{"formula": "(011)-oriented Y3Ga9Al2 surface", "sg": "No. 71", "case": "outermost layer Ga, subsurface Y and, on the other side, outermost layer Ga, subsurface Ga and Y", "xc": "r²SCAN", "mean surface energy [J/m²]": 0.81, "mean tensile surface stress averaged over directions [N/m]": 1.5}
{"formula": "(101)-oriented FeIr4 surface", "sg": "No. 87", "case": "outermost layer a half layer of Fe, subsurface Ir", "xc": "r²SCAN", "outer atoms move out from slab middle (Fe) [Å]": -0.20}